First-principles data

| Compound | System | Theory | Remark | log10 of the equilibrium site occupancy (fraction of sites) by the intact molecule at 250 °C, neglecting reactions |
|---|---|---|---|---|
| Cl-terminated α-cristobalite SiO₂(101) (4.9 Cl/nm²) | aniline adsorbed, at a gas pressure of 10 Pa, in a 1.63 nm² simulation cell | transition-state theory on optB88-vdW//r2SCAN+rVV10 | not checked against measurements | -7.7 |